DFT results

Within r2SCAN+rVV10 and r2SCAN, As2 Cd1 Sr2 (Cmc2_1) is found to have a 44 component of the elastic stiffness tensor in Voigt notation of 24.3 GPa, a 55 component of the elastic stiffness tensor in Voigt notation of 34.8 GPa and a 66 component of the elastic stiffness tensor in Voigt notation of 36.1 GPa.
YAlO3 (Pmc21) was studied in r2SCAN meta-GGA, where its 11 component of the elastic stiffness tensor in Voigt notation equals 388 GPa, its 12 component of the elastic stiffness tensor in Voigt notation equals 185 GPa, its 13 component of the elastic stiffness tensor in Voigt notation equals 170 GPa, its 22 component of the elastic stiffness tensor in Voigt notation equals 215 GPa, its 23 component of the elastic stiffness tensor in Voigt notation equals 40.5 GPa and its 33 component of the elastic stiffness tensor in Voigt notation equals 226 GPa.
Within r2SCAN meta-GGA, monoclinic Li6PS5I is found to have a 44 component of the elastic stiffness tensor in Voigt notation of 15.0 GPa, a 55 component of the elastic stiffness tensor in Voigt notation of 14.3 GPa, a 66 component of the elastic stiffness tensor in Voigt notation of 14.0 GPa, a 15 component of the elastic stiffness tensor in Voigt notation of 0.7 GPa, a 25 component of the elastic stiffness tensor in Voigt notation of 0.4 GPa and a 35 component of the elastic stiffness tensor in Voigt notation of 0.6 GPa.
LaCuZnP2 (P3m1) was studied in r2SCAN meta-GGA, where its 11 component of the elastic stiffness tensor in Voigt notation equals 173 GPa, its 12 component of the elastic stiffness tensor in Voigt notation equals 40.7 GPa, its 13 component of the elastic stiffness tensor in Voigt notation equals 52.6 GPa, its 33 component of the elastic stiffness tensor in Voigt notation equals 178 GPa, its 44 component of the elastic stiffness tensor in Voigt notation equals 20.4 GPa and its 14 component of the elastic stiffness tensor in Voigt notation equals 10.0 GPa.
Within r2SCAN meta-GGA, Ag2 Ge1 Hg1 S3 Se1 (Cm) is found to have a 44 component of the elastic stiffness tensor in Voigt notation of 21.4 GPa, a 55 component of the elastic stiffness tensor in Voigt notation of 17.6 GPa, a 66 component of the elastic stiffness tensor in Voigt notation of 8.9 GPa, a 15 component of the elastic stiffness tensor in Voigt notation of 0.7 GPa, a 25 component of the elastic stiffness tensor in Voigt notation of 2.4 GPa and a 35 component of the elastic stiffness tensor in Voigt notation of 1.6 GPa.
Within r2SCAN meta-GGA, La4 O4 Se3 (Amm2) is found to have a 44 component of the elastic stiffness tensor in Voigt notation of 46.7 GPa, a 55 component of the elastic stiffness tensor in Voigt notation of 8.3 GPa and a 66 component of the elastic stiffness tensor in Voigt notation of 47.2 GPa.
Mn1 O7 Y3 (C222_1) was studied in r2SCAN+U and HSE06, where its 44 component of the elastic stiffness tensor in Voigt notation equals 99.2 GPa, its 55 component of the elastic stiffness tensor in Voigt notation equals 97.2 GPa and its 66 component of the elastic stiffness tensor in Voigt notation equals 82.1 GPa.
As1 K1 Se2 (Cc) was studied in r2SCAN+rVV10 and r2SCAN, where its 44 component of the elastic stiffness tensor in Voigt notation equals 5.8 GPa, its 55 component of the elastic stiffness tensor in Voigt notation equals 8.8 GPa, its 66 component of the elastic stiffness tensor in Voigt notation equals 10.9 GPa, its 15 component of the elastic stiffness tensor in Voigt notation equals 2.3 GPa, its 25 component of the elastic stiffness tensor in Voigt notation equals 1.7 GPa and its 35 component of the elastic stiffness tensor in Voigt notation equals 3.8 GPa.